Computed values

fluorite calcium fluoride, O–Na complex (O_F–Na_Ca), q = +2, point group Cs / RPBE at r2SCAN's lattice (remark: the structure may be metastable in r2SCAN; the structure changed as it relaxed) / minimum O-F bond distance at the defect in the 72-site cell with one k-point: 1.438 Å / mean bond length d_Na–F from the defect Na to its 4 nearest F atoms (72-atom host supercell, 1×1×1 k-mesh): 2.145 Å
initially bare cubic TaN(100), then modified (added F: 10.4 per nm²), recoil ejection of F from the surface, primary knock-on atom F in the topmost position, 1 F–Ta bond to the slab, directed along the normal toward vacuum, 0.77 nm² cell, 0 K / r2SCAN (remark: not checked against measurements; r2SCAN probably overstates the slab's magnetism) / E_removal (neutral F to infinite separation, unrelaxed): 5.90 eV
amorphous indium zinc oxide with an atomic In:Zn ratio of 2:1, O atom (bonded to 1 In and 3 Zn; 3.58 Å from the defect) at an O vacancy holding one H (charge +1; as H on metal; the missing O was bonded to 4 In and 1 Zn; nearest metals Zn at 2.1 Å, In at 2.3 Å, In at 2.3 Å, In at 2.5 Å and In at 2.7 Å) / r2SCAN (remark: not checked against measurements; a learned potential made the glass; without the cell's charged background, about 0.2 eV higher per unit of positive charge; with the core hole its sign may differ) / initial-state oxygen 1s core-electron binding energy minus its mean value in the film without defects: -0.01 eV / initial-state oxygen 1s core-electron binding energy minus that of the same atom without the defect: 0.09 eV
CF3 adsorbed on Rh(100) / rev-vdW-DF2 / net adsorbate charge (Bader partitioning of the electron density): -0.35 e / adsorbate-induced work function change, one adsorbate per 1.16 nm²: 0.33 eV / largest harmonic frequency of the adsorbed species: 980 cm-1
bare RuO2(110), ordered monolayer of the alcohol C4H10O (R-OH → RO* + H*, R = butyl, H* on a surface anion), 3.4 molecules per nm², 2 per cell / r2SCAN+rVV10 on rev-vdW-DF2 geometries (remark: not checked against measurements; r2SCAN+rVV10's magnetism here may be an artefact; without spin, though the layer may be magnetic) / per-molecule reaction energy ΔE_r (from the uncoated surface and gaseous reactant, ΔE_r < 0 favorable): -2.07 eV
H₃PO₄-mediated hydrolytic Ge–Ge scission of GeH(GeH₃)(OH)-GeH₃, a cluster model for germanium, in water, extra explicit H2O: 3, etchant: 1 mol/L, pathway: direct, no adduct / r2SCAN-D4/SMD//B3LYP-D4 (remark: this method missed its lab check; in ωB97M-V/SMD it lies below a neighboring minimum, so is no barrier from that side) / ΔG(separated reactants → TS2) at 25 °C (H transfer): 126.4 kJ mol⁻¹
amorphous indium zinc oxide with an atomic In:Zn ratio of 1:1, O atom (bonded to 3 In and 1 Zn; 3.70 Å from the defect) at interstitial H (charge -1; as a hydroxyl; nearest metals In at 2.5 Å, In at 2.7 Å, In at 2.8 Å, In at 2.8 Å and In at 3.1 Å) / r2SCAN (remark: not checked against measurements; a learned potential made the glass; it may ionize in a larger cell; metals trap two of the electrons, and in HSE06 such forms are almost never as stable as charge +1; without the cell's charged background, about 0.2 eV higher per unit of positive charge; with the core hole its sign may differ) / initial-state oxygen 1s core-electron binding energy minus its mean value in the film without defects: 0.10 eV / initial-state oxygen 1s core-electron binding energy minus that of the same atom without the defect: -0.08 eV
Pd substituting for one Ti atom 4.6 Å beneath the Si/Ti-terminated (131) surface of C54 TiSi₂, cell edges a₀ < b₀ < c₀ / rev-vdW-DF2 / height of the palladium atom over the uppermost atoms of the pristine surface: -4.59 Å / distance of Pd from the ideal lattice position: 0.02 Å / nearest-neighbor Pd–Si distance: 2.56 Å / net Bader charge of Pd: -0.64 e / Δr_max (host atoms): 0.26 Å